Calculations on a nitrogen self-interstitial (N$_{i}$) in β-silicon nitride (charge -1, C1 symmetry, local vibrational mode: the highest of 2 found about its light atoms, in a phonon gap) with HSE06 at r²SCAN's lattice (remark: its lab check passed, but had no case like this; the structure may be metastable in r2SCAN; the defect has a further local mode, which wasn't calculated) yield a harmonic wavenumber of 835 cm-1.

Calculations on the band of the Si-N stretch of NH2 bonded to Hf and Si (mixed with the motion of the slab's own bonds; 2 modes per cell) at the reacting site after the step N-H* + HfCl4 → N-HfCl3* + HCl on α-cristobalite SiO2(101) with 4.9 NH2 per nm² (1.6 nm² cell) with r²SCAN+rVV10 (remark: such values missed their lab check in r2SCAN+rVV10; one of several forms of this termination; the product may have lower forms) yield a harmonic wavenumber (intensity-weighted mean) of 833 cm-1 and a harmonic wavenumber with D in place of H of 814 cm-1.